Calculated properties

r2SCAN+D3(BJ)-ATM gives a neutral Sc-on-Y antisite in YScPd [P31m] (27-atom cell) a density of states within about 0.4 eV of the Fermi level of 0.998 states/eV per atom.
LDA gives a Mn-for-Si substitution (Mn_Si) (next to 2 Ge and 2 Sn) in orthorhombic Ge3 Si2 Sn3 [Pmm2] (1/8 substitution) (remark: doubtful: the moment doesn't fit the electron count, so bands are partly filled on this k-mesh) a net spin moment of the cell of 3.602 μB and a largest spin moment on one atom of 4.092 μB.
r2SCAN+SOC gives cubic In1 Mg1 Rh1 Zr1 [F-43m] an electron effective mass of 0.76 m_e.
r2SCAN predicts that the (100) facet of orthorhombic Ba1 La1 N1 O1 [Pca2_1] (3.7 Å thick film) has an ionization potential of 2.07 eV.
RPA@r2SCAN gives trigonal Al1 B3 N6 Sc2 [P31m] (remark: doubtful: it includes the strain energy of another functional's geometry) an energy of mixing from AlBN2 and ScBN2 in the P3m1 structure of 17.33 meV/atom.
PBEsol+DMFT predicts that a Nb-for-Sc substitution (Nb_Sc) (14-fold site) in orthorhombic Mg5 Sc3 [Cmmm] (1/12 substitution) has a largest lasting moment of a d shell in the paramagnet of 0.463 μB and a largest instantaneous moment of a d shell of 2.017 μB.
HSE06 predicts that a Sb-for-Sn substitution (Sb_Sn) (site 2 of 2) in monoclinic Cd1 Pb1 Se4 Sn2 [Pm] (1/8 substitution) has a calculated gap between filled and empty levels of 0.000 eV.
r2SCAN+D3(BJ) predicts that neutral Te on the S site (Te_S) (site 1 of 2) in hexagonal Mo2 S2 Se1 Te1 [P-6m2] (periodic cell with 36 atoms) has a mean outward shift of the defect site's first shell of neighbours of 0.127 Å and a largest shift of a host atom of 0.154 Å.
OFR2 predicts that the (11-20) facet of hexagonal Ba1 Ni2 Si1 [P6_3/mmc] (10.0 Å thick film) has a work function of 2.67 eV.
rev-vdW-DF2 predicts that a 2D form of monoclinic gallium selenide (GaSe) [C2/m] (2L) has an electron affinity of 4.15 eV. In experiments on GaSe (phase not stated), the electron affinity is 3.35 eV.
PBEsol gives tetragonal Ta7 W1 [P-4m2] a volume of 17.8 Å³/atom.
PBEsol predicts that a neutral Al vacancy (V_Al) (next to 9 Al and 3 Cu) in rhombohedral Al3 Co1 Cu1 [R3m] (periodic cell with 35 atoms) has a density of states within about 0.4 eV of the Fermi level of 0.719 states/eV per atom, a spin polarisation near the Fermi level of -28.47 %, a net spin moment of the cell of 5.736 μB and a largest spin moment on one atom of 0.905 μB.
r2SCAN predicts that the (100) facet of tetragonal Cu1 Si2 Zr1 [P4/nmm] (3.7 Å thick film) has a work function of 4.64 eV.
r2SCAN+SOC predicts that the (101) facet of tetragonal Ir1 Rh1 Ti4 [P4/mmm] (11.6 Å thick film) has a work function of 3.29 eV.
r2SCAN+rVV10 gives a Bi-for-Cd substitution (Bi_Cd) (next to 3 S and 1 Se) in triclinic Cd3 Mg1 S3 Se1 [P1] (1/12 substitution) a calculated widest gap near the Fermi level of 1.411 eV and a calculated gap between filled and empty levels of 0.341 eV.
OFR2 gives an In-for-Ge substitution (In_Ge) (next to 1 C) in monoclinic C1 Ge4 Sn1 [Cm] (with 12.5% indium) a density of states within about 0.4 eV of the Fermi level of 0.179 states/eV per atom.
BEEF-vdW gives Ti4C3Bi [P63/mmc] (remark: doubtful: it includes the strain energy of another functional's geometry) a formation energy of -0.68 eV/atom.
HSE06 predicts that orthorhombic O4 W1 Y1 [Cmmm] has a calculated band gap of 0.00 eV.
r2SCAN+D3(BJ) gives the (101) facet of tetragonal Ba5 O4 [I4/m] (9.3 Å thick film) an ionization potential of 2.42 eV.
r2SCAN predicts that the (101) facet of tetragonal Al2 Cu1 Ni3 [P4/mmm] (8.2 Å thick film) has a density of states within about 0.2 eV of the Fermi level of 0.532 states/eV per atom.
r2SCAN predicts that the (10-10) facet of trigonal Bi1 Cs2 F6 [P-3m1] (11.2 Å thick film) has a surface energy of 0.17 J/m2.
LDA predicts that an Ir-for-Rh substitution (Ir_Rh) (5-fold site) in hexagonal Hf1 Rh6 Si4 [P-6m2] (1/18 substitution) has a density of states within about 0.4 eV of the Fermi level of 0.410 states/eV per atom.
HSE06 gives neutral P on the In site (P_In) (site 4 of 7) in orthorhombic Al1 As7 In7 P1 [Pmm2] (32-atom simulation cell, with respect to the elemental phases) (remark: doubtful: it includes the strain energy of another functional's geometry) a formation energy of 2.76 eV.
PET-OMat-S (machine-learned potential) predicts that tetragonal Cu4 La5 Zn1 [P4/mmm] (remark: without LO-TO splitting) has a highest zone-center phonon of 116 cm-1.